Simulation summary

Crystal & Space group & Case & Method & Result \\
\hline
tetragonal FeCo₅Al₄ & #123 & at 5 GPa & PBEsol & density of states within about 0.2 eV of the Fermi energy 0.453 states/eV per atom; DOS spin polarization near E_F 10.05 %; maximum site-projected spin moment 2.736 Bohr magnetons; magneto-crystalline anisotropy energy per atom (positive values indicate an easy axis) 0.018 meV/atom; K_MCA (> 0 for an easy axis) 0.260 MJ/m³; local orbital moment on the most magnetic species 0.049 Bohr magnetons \\
purple plague (AuAl₂) & #225 & +2% uniaxial strain along [110] & LDA & density of states within about 0.2 eV of the Fermi energy 0.300 states/eV per atom; mean Fermi speed 10.80 10⁵ m/s; E_strained − E_unstrained 2.187 meV/atom; axial stress under uniaxial loading (tensile positive) 2.338 GPa \\
CaZnBiSb & I4/mmm & -0.5% biaxial strain in the (100) plane & LDA & density of states within about 0.2 eV of the Fermi energy 0.171 states/eV per atom \\
monoclinic SnPTe₃ & #11 & - & HSE06 & density of states within about 0.2 eV of the Fermi energy 0.322 states/eV per atom \\